Computed values

When (001) cleavage with Sb replacing Si atoms at the fracture plane in MoSi2 in I4/mmm, no. 139 (C11b structure, 2.44 Sb per nm² or 1 per 4 primitive cells of the plane, neutral cell, cut between atomic planes 1.33 Å apart, with Si outermost on both sides) is calculated with PBEsol on rescaled r2SCAN geometries (remark: not checked against measurements), the relaxed ΔW_sep per Sb atom (bulk-to-surface E_seg, negative if embrittling) is -2.85 eV, the relative change in relaxed W_sep vs. the pure crystal is -21.2 % and the ideal work of separation to form two relaxed surfaces is 4.15 J m-2.